Computed values

* Ge_2O≡Ge dangling bond near the Ge(001)/GeO₂ interface, 0.9 Å into the Ge from interface 1, total charge +1, reaction: Ge-H + H on an anion → bare Ge + H2: hybrid DFT (HSE06) (remark: one path at one site in one model; not checked against measurements) energy of the transition state relative to the neutral dangling bond alone, H2 in the gas and a hole at the valence edge of Ge 0.38 eV, energy of the final state relative to the neutral dangling bond alone, H2 in the gas and a hole at the valence edge of Ge 0.26 eV